First-principles data

We ran DFT-HSE06 on GeO4Ti [Cc] (remark: doubtful: it includes the strain energy of another functional's geometry) and found that its E_f is -2.42 eV/atom. We ran r2SCAN+D3(BJ) on AgAlSSe [Pm] and found that its E_f is -0.66 eV/atom. We ran DFT-r2SCAN on LiNbO3-type magnesium titanium trioxide [R3c] and found that its E_f is -3.22 eV/atom. Experimentally, MgTiO3 (geikielite, R-3) has a formation enthalpy of -375.8 kcal/mol. We ran DFT-PBEsol on B1 aluminum monophosphide and found that its E_f is -0.37 eV/atom. Experimentally, AlP (F-43m) has a formation enthalpy of -166.5 kJ/mol, or -0.8628 eV/atom (single crystal, 298 K). We ran r2SCAN+rVV10 on BrGaHg [P3m1] and found that its E_f is -0.39 eV/atom. When LiNaS [F-43m] is calculated with mBEEF, the E_f is -1.33 eV/atom. When CsIO6Pb [P312] is calculated with mBEEF, the E_f is -1.01 eV/atom. When In2MgS2Se2 [P1] is calculated with DFT-PBEsol, the E_f is -0.76 eV/atom. We ran BEEF-vdW on AlBrFI [R3m] and found that its E_f is -1.24 eV/atom. When Ag2HgOSiTe3 [Cm] is calculated with DFT-HSE06, the E_f is -0.43 eV/atom. We ran DFT-HSE06 on BiMg2SbSr [Cmcm] and found that its E_f is -0.71 eV/atom. When CSi6Sn [Pm] is calculated with DFT (LDA) (remark: doubtful: it includes the strain energy of another functional's geometry), the E_f is 0.24 eV/atom.